First-principles data

Compound  Symmetry  Method  E_form [eV atom⁻¹]
BiIrSe  Pca21  r2SCAN+rVV10  -0.32